Computed values

## cleavage of the Si–C bond in Si(OH)2F-CH2SiH3 (model cluster for SiC or SiCO) by aqueous NH2O⁻, associative attack at 1 molar etchant, with 3 more water molecules included explicitly
ωB97M-V/SMD//B3LYP-D4 results
remark: this method missed its lab check
electronic energy of the post-reactive complex measured from the reactants at infinite separation: -178.4 kJ/mol

## the aqueous cleavage of the Sn-O bond of SnF3-OSi(OH)3 (a cluster model of a silicate of Sn) by H3PO4, 3 further explicit waters, etchant at 1 mol/L, a path on which the metal first binds the new group
ωB97M-V/SMD//B3LYP-D4 results
remark: this method missed its lab check; includes the metal's uptake of water; the metal may hold too few waters; forms with a further bridge, which can be much lower, were left out
electronic energy of the post-reactive complex measured from the reactants at infinite separation: -207.8 kJ/mol

## wet-etch step in which HCl in water breaks the In-As bond of the InAs cluster model In(OH)2(H2O)-AsH2, 1 M pre-complexed etchant, +3 explicit H2O, new metal-ligand bond forms first
ωB97M-V/SMD//B3LYP-D4 results
remark: this method missed its lab check; includes the metal's uptake of water; the metal may hold too few waters
electronic energy of the post-reactive complex measured from the reactants at infinite separation: -78.2 kJ/mol

## Si–N bond cleavage in Si(CH3)(NH2)2-NHSiH3 (SiCN cluster model) by HO2⁻ in aqueous solution with the anion's O–O bond left intact, associative attack at 1 molar etchant, with 3 more water molecules included explicitly
ωB97M-V/SMD//B3LYP-D4 results
remark: this method missed its lab check
electronic energy of the post-reactive complex measured from the reactants at infinite separation: -86.2 kJ/mol

## Si–N bond scission by aqueous HF/HCl in the SiN_x model cluster Si(NH2)2(OH)-N(SiH3)2, 3 extra explicit H2O, [preassociated etchant] = 1 M, associative mechanism
ωB97M-V/SMD//B3LYP-D4 results
remark: this method missed its lab check
electronic energy of the post-reactive complex measured from the reactants at infinite separation: -221.6 kJ/mol

## Hf–O bond cleavage in HfF3-OHf(OH)3 (a cluster model of HfO2) by HF2⁻ in aqueous solution, 3 additional explicit H₂O, etchant at 1 mol L⁻¹, path starting with binding of the new group at the metal center
ωB97M-V/SMD//B3LYP-D4 results
remark: this method missed its lab check; includes the metal's uptake of water; the metal may hold too few waters; forms with a further bridge, which can be much lower, were left out
electronic energy of the post-reactive complex measured from the reactants at infinite separation: -273.9 kJ/mol

## Zr–N bond scission in ZrF3-NH2 (oxidized Zr nitride surface cluster) by aqueous H2O2 with retention of the O–O bond, 3 additional explicit H₂O, etchant at 1 mol L⁻¹, path starting with binding of the new group at the metal center
ωB97M-V/SMD//B3LYP-D4 results
remark: this method missed its lab check; includes the metal's uptake of water; the metal may hold too few waters
electronic energy of the post-reactive complex measured from the reactants at infinite separation: -236.7 kJ/mol

## Si-N cleavage reaction in silicon nitride wet etching by aqueous HF2⁻ (model cluster Si(OH)3-NH2), 1 explicit waters beyond the reactants, c(etchant) = 1 mol/L, associative
ωB97M-V/SMD//B3LYP-D4 results
remark: this method missed its lab check; with so few waters the separated reactants lie too high, so the etchant seems too reactive
electronic energy of the post-reactive complex measured from the reactants at infinite separation: -102.4 kJ/mol

## wet-etch step in which H3PO4 in water breaks the Si-O bond of the SiO2 cluster model Si(OH)3-OSiH3, 1 explicit waters beyond the reactants, c(etchant) = 1 mol/L, associative
ωB97M-V/SMD//B3LYP-D4 results
remark: this method missed its lab check
electronic energy of the post-reactive complex measured from the reactants at infinite separation: -40.1 kJ/mol

## Al–N bond cleavage in Al(OH)2(H2O)-NHAl(OH)2(H2O) (AlN cluster model) by HF2⁻ and NH4⁺ in aqueous solution, 1 M pre-complexed etchant, +3 explicit H2O, new metal-ligand bond forms first
ωB97M-V/SMD//B3LYP-D4 results
remark: this method missed its lab check; includes the metal's uptake of water; the metal may hold too few waters; forms with a further bridge, which can be much lower, were left out
electronic energy of the post-reactive complex measured from the reactants at infinite separation: -210.5 kJ/mol

## aqueous Ge–Si oxidation reaction between H2O2 and the GeH2(SiH3)–SiH3 molecular cluster model of SiGe, explicit solvation by 6 extra waters, 1 molar etchant, oxidation in more than one elementary step
ωB97M-V/SMD//B3LYP-D4 results
remark: this method missed its lab check
electronic energy of the post-reactive complex measured from the reactants at infinite separation: -448.9 kJ/mol

## OH⁻-induced Ge–Ge cleavage of Ge(GeH3)(OH)2-GeH3 in water (cluster model for Ge), associative attack at 1 molar etchant, with 6 more water molecules included explicitly
ωB97M-V/SMD//B3LYP-D4 results
remark: this method missed its lab check
electronic energy of the post-reactive complex measured from the reactants at infinite separation: -68.3 kJ/mol

## aqueous etch step in which water breaks the Si-O bond of the Al-silicate cluster Si(OH)3-OAl(OH)2(H2O) with the aid of H3PO4, associative attack at 1 molar etchant, with 3 more water molecules included explicitly
ωB97M-V/SMD//B3LYP-D4 results
remark: this method missed its lab check; includes the metal's uptake of water; the metal may hold too few waters; forms with a further bridge, which can be much lower, were left out
electronic energy of the post-reactive complex measured from the reactants at infinite separation: -97.1 kJ/mol